C₂H₂* on W(110) by RPBE//rev-vdW-DF2 (remark: the same calculation in rev-vdW-DF2 missed its lab check on binding energies) → harmonic free energy of adsorption at 10 Pa (200 °C) -2.58 eV, harmonic free energy of adsorption at 10 Pa (300 °C) -2.32 eV, harmonic free energy of adsorption at 10 Pa (400 °C) -2.06 eV
a vacancy of S beside a vacancy of S in the same plane in free-standing monolayer GeS (puckered) by dielectric-dependent range-separated hybrid r2SCAN (remark: the defect holds the carrier little better than the perfect sheet does; a charge is only barely stable; such values missed their lab check) → transition level above valence band (+2/+1) 0.12 eV, transition level below conduction band (+2/+1) 3.34 eV, transition level relative to the vacuum level (+2/+1) -6.02 eV